When NaRbTeCl6 (P312) (constrained to the RbNaTeBr6 lattice) is calculated with DD-RSH-CAM, the calculated energy band gap is 5.69 eV.

We ran hybrid DFT (HSE06) on CaLaSi4 (I-4m2) and found that its calculated energy band gap is 0.00 eV.

We ran hybrid DFT (HSE06) on ordered HgS0.25Te0.75 (C2/m) (constrained to the Sn4STe3 lattice) and found that its calculated energy band gap is 0.00 eV.

We ran HSE06+D3(BJ) on Zr3S3Se2Te (Cm) (biaxial ε_∥ = -1.5%, (001) plane) (remark: doubtful) and found that its calculated energy band gap is 0.30 eV.